Simulation summary

orthorhombic Sc-Co-Al compound Sc3CoAl5 (Amm2), neutral aluminum vacancy defect (6-fold site), 36-atom supercell, referenced to the pure elements | PET-OMat-S (machine-learned potential) | defect formation energy 1.82 eV